Computed values

r2SCAN gives LiHgPb2 (space group P4/mmm) a formation energy from the elements of -0.1 eV atom⁻¹.
r2SCAN predicts that LuIrO4 (space group C2/m) has a formation energy from the elements of -2.0 eV atom⁻¹.
r²SCAN+U predicts that VAl2O4 (space group Pbcm) has a formation energy from the elements of -3.0 eV atom⁻¹.
r²SCAN+U predicts that MgReO3 (space group P-1) (no spin) has a formation energy from the elements of -2.2 eV atom⁻¹.
r2SCAN predicts that InNdSiO5 (space group P21/c) (no spin) has a formation energy from the elements of -2.9 eV atom⁻¹.
r2SCAN predicts that TaCo2Ge (space group P63/mmc) has a formation energy from the elements of -0.3 eV atom⁻¹.
r²SCAN+rVV10 gives TiAlS3 (space group P63/mmc) a formation energy from the elements of -1.4 eV atom⁻¹.
r2SCAN predicts that SrFeAsO (space group P21/m) has a formation energy from the elements of -1.5 eV atom⁻¹.
r2SCAN gives CoW2NbB3 (space group Cmcm) a formation energy from the elements of -0.5 eV atom⁻¹.
r2SCAN gives GaCO3F (space group P21/c) a formation energy from the elements of -1.9 eV atom⁻¹.
r2SCAN gives Be3P2 (space group I41/amd) a formation energy from the elements of -0.3 eV atom⁻¹.
r²SCAN+rVV10 predicts that Al2RhSe5 (space group Cmcm) has a formation energy from the elements of -0.7 eV atom⁻¹.
r2SCAN predicts that NbF3 (space group Cmmm) has a formation energy from the elements of -3.0 eV atom⁻¹.
r²SCAN+rVV10 predicts that CoCu2Se3 (space group Pc) has a formation energy from the elements of -0.2 eV atom⁻¹.
r2SCAN gives RaCN2 (space group I4/mcm) a formation energy from the elements of -0.9 eV atom⁻¹.
r²SCAN+rVV10 predicts that La2V5Sb3 (space group R3m) has a formation energy from the elements of -0.7 eV atom⁻¹.